DFT results

Q: What does r2SCAN give for a neutral sulfur vacancy (VS) in beta-LaS2 (4c site (0.1, 0.25, 0.66), under S-rich conditions)?
A: The E_form is 1.0 eV.

Task: estimate the r2SCAN result for a neutral gallium vacancy (Vac_Ga) in full-Heusler Fe2VGa (under gallium-rich conditions) (remark: ends as Fe on Ga's site beside a vacancy of Fe).
Answer: E_form 2.6 eV

Q: What does r2SCAN give for a neutral oxygen vacancy (VO) in monoclinic SrBiO3 (4e site (0.23, 0.69, 0.45), under O-rich conditions)?
A: The E_form is 1.8 eV.

Q: What does r2SCAN give for a neutral germanium vacancy (VGe) in Zn2SnGeAs4 (space group I-4) (under germanium-rich conditions) (remark: ends as As on Ge's site beside a vacancy of As)?
A: The E_form is 1.8 eV.

Q: What does r2SCAN give for a neutral iridium vacancy (Vac_Ir) in A15 V3Ir (space group Pm-3n) (under iridium-rich conditions)?
A: The E_form is 5.8 eV.

Task: estimate the r2SCAN result for a neutral copper vacancy (VCu) in Ca2CuFeO3Se (space group P4/nmm) (under copper-rich conditions) (remark: Another defect let the crystal relax to a form that is 2 meV per atom lower, so the crystal is unstable at 0 K, and these numbers are for the undistorted form).
Answer: E_form 0.0 eV

Q: What does r2SCAN give for a neutral gallium vacancy (VGa) in lacunar spinel GaMo4Se8 (under gallium-rich conditions)?
A: The E_form is 2.7 eV.

Q: What does r2SCAN give for a neutral yttrium vacancy (VY) in YMn2SiN (space group Cmcm) (under yttrium-rich conditions)?
A: The E_form is 4.8 eV.

Q: What does r2SCAN give for a neutral Ge vacancy in Li4La3Ge4 (space group Immm) (site 4i at 0 0 0.21, Ge-rich)?
A: The E_form is 1.9 eV.

Q: What does r2SCAN give for a neutral Re vacancy in Ho2ReC2 (space group Pnma) (Re-rich)?
A: The E_form is 3.6 eV.

Q: What does r2SCAN give for a neutral vanadium vacancy (Vac_V) in Ba2V2O7 (space group P-1) (Wyckoff 2i, x = 0.23, y = 0.4, z = 0.6, vanadium-rich growth)?
A: The E_form is 11.1 eV.

Q: What does r2SCAN give for a neutral silicon vacancy (VSi) in X1-Gd2SiO5 (under silicon-rich conditions)?
A: The E_form is 11.9 eV.

Task: estimate the r2SCAN result for a neutral strontium vacancy (VSr) in Sr2InTaO6 (space group C2/m) (under strontium-rich conditions).
Answer: E_form 9.8 eV

Task: estimate the r2SCAN+U result for a neutral manganese vacancy (VMn) in pyroxmangite (MnSiO3) (Wyckoff 2i, x = 0.04, y = 0.07, z = 0.1, manganese-rich growth).
Answer: E_form 4.1 eV

Task: estimate the r2SCAN+U result for a neutral iron vacancy (VFe) in Bi5Fe2O12 (space group C2/m) (under iron-rich conditions) (remark: Another defect let the crystal relax to a form that is 2 meV per atom lower, so the crystal is unstable at 0 K).
Answer: E_form 5.7 eV

Task: estimate the r2SCAN+rVV10 result for a neutral tellurium vacancy (VTe) in CuGaTeSe (space group Cc) (under tellurium-rich conditions).
Answer: E_form 2.6 eV